r²SCAN+U run on TiWO5 in C2/m finished: net magnetic moment μ = 0.00 μB/atom
r2SCAN run on Pt2Hf8N7 in #160 finished: crystallographic density D_x = 14.65 g cm⁻³, energy above the convex hull of competing phases = 110 meV/atom, cohesion energy = 7.31 eV/atom, N(E_F) = 0.21 per eV per atom
r2SCAN run on RuSi2 in #12 finished: shear modulus μ = 129 GPa, Young's modulus = 317 GPa
RPBE run on vanadium arsenide (VAs) in #194, (10-10) face finished: N adsorption energy (RPBE) = -0.10 eV
r2SCAN run on CaPtSn2 in #71 finished: crystallographic density D_x = 8.11 g cm⁻³, energy above the convex hull of competing phases = 13 meV/atom, cohesion energy = 4.33 eV/atom, N(E_F) = 0.34 per eV per atom
r²SCAN+U run on NiAl4GeO9 in #9, (0 4 1) face (remark: may be polar) finished: surface energy σ = 1.97 J/m²
r2SCAN run on Zr3Ta6C8 in #162 finished: mean atomic volume = 12.3 Å³ per atom
r²SCAN+rVV10 run on Li2MgSiTe4 in #121, (1 0 1) face finished: surface energy σ = 0.42 J/m²
r2SCAN run on La16TbIr15O48 in #1, (1 0 0) face (remark: may be polar) finished: surface energy σ = 1.39 J/m²
r2SCAN run on YAl3C3 in #194 finished: mean atomic volume = 12.5 Å³ per atom
RPBE run on Er4Os7Ge6 in #229, (1 1 1) face finished: RPBE molecular adsorption energy of N2 = -0.35 eV
the study of a defect (r²SCAN+rVV10, against HSE06's band edges, with one trapped carrier's self-interaction removed) run on PbSnP4N8 in Pc, Si on P's site finished: defect formation energy for a midgap Fermi level, minimized over the allowed atomic chemical potentials = 0.70 eV